First-principles data

1. BaRh₂Al₉ in P6/mmm: r²SCAN CIE 1976 lightness 82, CIELAB red-green coordinate a* -1, b* (CIELAB color) 1, C*ab 2
2. Cu₃Ag in P2₁/m: r²SCAN CIE 1976 lightness 86, CIELAB red-green coordinate a* 1, b* (CIELAB color) 8, C*ab 8
3. W₃NiRh₄ in I4/mmm: r²SCAN CIE 1976 lightness 84, CIELAB red-green coordinate a* 0.00, b* (CIELAB color) 0.00, C*ab 0.00
4. PaRuIn in C2/m: r²SCAN CIE 1976 lightness 75, CIELAB red-green coordinate a* 0.00, b* (CIELAB color) -1, C*ab 1
5. LaPd2Ga in Pnma: r²SCAN CIE 1976 lightness 78, CIELAB red-green coordinate a* 0.00, b* (CIELAB color) 4, C*ab 4
6. LuNiAl in P6̄2m: r²SCAN CIE 1976 lightness 78, CIELAB red-green coordinate a* -4, b* (CIELAB color) -1, C*ab 4
7. HoIrGe₂ in Immm: r²SCAN CIE 1976 lightness 72, CIELAB red-green coordinate a* 0.00, b* (CIELAB color) 0.00, C*ab 0.00
8. La₄NSe₂S in P2/m: r²SCAN+rVV10 CIE 1976 lightness 43, CIELAB red-green coordinate a* 30, b* (CIELAB color) -8, C*ab 31
9. Ba₂CuAsP in Cmc2₁: r²SCAN+rVV10 CIE 1976 lightness 61, CIELAB red-green coordinate a* 3, b* (CIELAB color) 0.00, C*ab 3
10. Sc₂Pt₃In₂ in C2/m: r²SCAN CIE 1976 lightness 77, CIELAB red-green coordinate a* 2, b* (CIELAB color) 2, C*ab 3
11. double perovskite Ba₂ZnOsO₆: r²SCAN CIE 1976 lightness 54, CIELAB red-green coordinate a* -1, b* (CIELAB color) -11, C*ab 11
12. CaScTiIr2 in I-4m2: r²SCAN CIE 1976 lightness 73, CIELAB red-green coordinate a* 0.00, b* (CIELAB color) 0.00, C*ab 0.00
13. Sc4InGeN2 in P-6m2: r²SCAN CIE 1976 lightness 77, CIELAB red-green coordinate a* 1, b* (CIELAB color) 7, C*ab 7
14. La3PdIn12 in P4/mmm: r²SCAN CIE 1976 lightness 87, CIELAB red-green coordinate a* 0.00, b* (CIELAB color) 5, C*ab 5
15. Ti₄Rh₅In in P4/mmm: r²SCAN CIE 1976 lightness 74, CIELAB red-green coordinate a* 1, b* (CIELAB color) -3, C*ab 3
16. La₃MgAg₂ in P4/mmm: r²SCAN CIE 1976 lightness 79, CIELAB red-green coordinate a* -5, b* (CIELAB color) 6, C*ab 8
17. BaCuAl₂ in Cmcm: r²SCAN CIE 1976 lightness 75, CIELAB red-green coordinate a* 2, b* (CIELAB color) 1, C*ab 2
18. TiCuAuGa in F-43m: r²SCAN CIE 1976 lightness 72, CIELAB red-green coordinate a* 4, b* (CIELAB color) 6, C*ab 7
19. Sc₂Fe₃Ru in P6₃/mmc: r²SCAN CIE 1976 lightness 78, CIELAB red-green coordinate a* 2, b* (CIELAB color) 3, C*ab 3
20. FeRuRhGa in F4̄3m: r²SCAN CIE 1976 lightness 80, CIELAB red-green coordinate a* 1, b* (CIELAB color) -5, C*ab 5
21. TmRuB2 in Pnma: r²SCAN CIE 1976 lightness 77, CIELAB red-green coordinate a* -3, b* (CIELAB color) 10, C*ab 10
22. La3BiTe2 in P-3m1: r²SCAN+rVV10 CIE 1976 lightness 59, CIELAB red-green coordinate a* 1, b* (CIELAB color) -4, C*ab 4
23. MgRhBi in F4̄3m: r²SCAN CIE 1976 lightness 74, CIELAB red-green coordinate a* -3, b* (CIELAB color) 13, C*ab 13
24. Ca₂ZnBiN in P4/mmm: r²SCAN CIE 1976 lightness 68, CIELAB red-green coordinate a* -2, b* (CIELAB color) -5, C*ab 5